Calculated properties

Task: estimate the DFT (LDA) result for Mg₆GeO₈ in #225.
Answer: hole effective mass (harmonic mean over directions) 1.123 m_e

Q: What does DFT-r2SCAN give for RuTeSe in #31?
A: The hole effective mass (harmonic mean over directions) is 0.554 m_e.

Q: What does optB88-vdW give for ordered Rb₀.₅Na₀.₅BeP in #99 (remark: doubtful)?
A: The hole effective mass (harmonic mean over directions) is 0.459 m_e.

Q: What does BLYP give for rock-salt barium monotelluride in #225 (pressure: 2 GPa)?
A: The hole effective mass (harmonic mean over directions) is 0.361 m_e.

Q: What does r²SCAN+D3(BJ)-ATM give for ordered SnS₀.₅Se₁.₅ in #5?
A: The hole effective mass (harmonic mean over directions) is 0.476 m_e.

Task: estimate the SCAN result for Mg₆SnS₈ in #225.
Answer: hole effective mass (harmonic mean over directions) 0.802 m_e

Task: estimate the r²SCAN+SOC result for AgTlGeBr6 in P312.
Answer: hole effective mass (harmonic mean over directions) 0.840 m_e

Task: estimate the mTASK result for YNbO4 in P2/c.
Answer: hole effective mass (harmonic mean over directions) 1.825 m_e

Task: estimate the TASK result for CuAgHgSiTe₄ in #82.
Answer: hole effective mass (harmonic mean over directions) 0.163 m_e

Task: estimate the DFT-PBEsol result for Sc₂S₂O₆ClF in #6 (remark: doubtful).
Answer: hole effective mass (harmonic mean over directions) 3.266 m_e

Q: What does WC give for MgY₂SiO₆ in #87 (remark: doubtful)?
A: The hole effective mass (harmonic mean over directions) is 2.447 m_e.

Task: estimate the EV93 result for Rb₂AuCl in #225.
Answer: hole effective mass (harmonic mean over directions) 1.591 m_e